| formula | case | method | remark | ¹⁷O quadrupolar coupling constant C_Q [MHz] |
|---|---|---|---|---|
| amorphous InGaZnO4 of low density (5.24 g/cm³) | O atom (bonded to 2 In and 1 Ga; 2.98 Å from the defect) at an O vacancy holding one H (charge +1; as H on metal; the missing O was bonded to 2 In and 2 Zn; nearest metals In at 2.2 Å, Zn at 2.3 Å, Zn at 3.2 Å, In at 3.3 Å and Ga at 3.5 Å) | LAK on r2SCAN geometries | such values missed their lab check; a learned potential made the glass; includes a lasting rearrangement of the glass | 4.98 |